Simulation summary

orthorhombic (Pca2_1) ZrO2(001) ferroelectric capacitor with W(110) electrodes at zero bias, 8 cation planes thick, bcc W strained to fit the film, abrupt single-domain model, polarization counted from cubic fluorite, with 1/2 N added for each outermost cation at its top interface, polarized away from the top interface, planes counted from the interface that the polarization points away from; r²SCAN+rVV10 (remark: not checked against measurements); Fermi-level density of states of cation layer 1 0.068 per eV per cation; Fermi-level density of states of cation layer 2 0.0039 per eV per cation; Fermi-level density of states of cation layer 3 0.00018 per eV per cation; Fermi-level density of states of cation layer 4 1.8e-05 per eV per cation; Fermi-level density of states of cation layer 5 4.3e-05 per eV per cation; Fermi-level density of states of cation layer 6 0.00055 per eV per cation
orthorhombic (Pca2_1) Hf0.5Zr0.5O2(001) ferroelectric capacitor with Mo(110) electrodes at zero bias, 8 cation planes thick, ordered alloy, bcc Mo strained to fit the film, abrupt single-domain model, polarization counted from cubic fluorite, with Ta in place of the metal of the electrode's first plane at its top interface, polarized away from the top interface, planes counted from the interface that the polarization points away from; r²SCAN+rVV10 (remark: not checked against measurements); Fermi-level density of states of cation layer 1 0.12 per eV per cation; Fermi-level density of states of cation layer 2 0.0088 per eV per cation; Fermi-level density of states of cation layer 3 0.00048 per eV per cation; Fermi-level density of states of cation layer 4 4.7e-05 per eV per cation; Fermi-level density of states of cation layer 5 5e-05 per eV per cation; Fermi-level density of states of cation layer 6 0.00062 per eV per cation